DFT results

## Mg2C3 (magnesium sesquicarbide) [C2/m, no. 12], (010) face, d_slab = 11.6 Å
HSE06 results
ionization energy: 4.6 eV

## Cd4AsSe2I [I-42m, no. 121]
LDA results
remark: doubtful: it includes the strain energy of another functional's geometry
formation energy: -0.4 eV per atom

## HfZr5C4 [C2/m], (100) surface, 6.9 Å film
r2SCAN results
work function: 3.1 eV

## CrAuF6 [R-3, no. 148], neutral F self-interstitial, simulation box of 32 atoms
PBEsol results
net spin moment of the cell: 5 μB
largest spin moment on one atom: 1.899 μB

## Ba2Pd4SbBi3 [C222, no. 21], Cd atom occupying a Pd lattice site (site 2 of 3), 1 of 12 replaced
AM05 results
remark: doubtful: it includes the strain energy of another functional's geometry
substitution energy: 0.3 eV

## BaAg2Al2 [I4/mmm], (100) surface, 8.9 Å film
mBEEF results
remark: doubtful: it includes the strain energy of another functional's geometry
surface energy: 0.8 J/m²

## PdTi2Ge2(100) surface [P4/mbm, no. 127], d_slab = 9.6 Å
r2SCAN results
density of states within about 0.2 eV of the Fermi level: 0.889 states/eV per atom

## RhBr3 (rhodium tribromide) [C2/m, no. 12], isolated sheet, 1L nanosheet
HSE06+D3 results
calculated band gap: 3.0 eV

## Na2Tl3Br5(110) surface [C2/m, no. 12], d_slab = 8.4 Å
HSE06 results
calculated smallest direct gap: 3.924 eV

## Zr3Pt3ZnAl2, (010) film, about 12 Å thick ({10-10} on the underlying hexagonal axes), with Ni for the outermost Pt
PBEsol results
calculated band gap: 0.0 eV

## Cs3AuGe4(100) surface [Pmmn, no. 59], d_slab = 7.1 Å
r²SCAN+D3(BJ) results
remark: doubtful: it includes the strain energy of another functional's geometry
surface energy: 0.3 J/m²

## NpO2F2 [R-3m], sheet, 2 layers
r²SCAN+D3(BJ) results
remark: doubtful
calculated band gap: 0.0 eV

## Rb2AgCoCl6 [P-3m1], (10-10) surface, 17.8 Å film
PBEsol results
ionization energy: 4.8 eV

## MgCu2SiSe3Te [Cm], (010) surface, 12.2 Å film
optPBE-vdW results
ionization energy: 5.6 eV

## HgZn3STe3 [Amm2, no. 38]
HISS results
calculated band gap: 1.3 eV

## CoVO4 [C2/m], (001) surface, 5.9 Å film
PBEsol results
magnetic moment: 0.3 μB per atom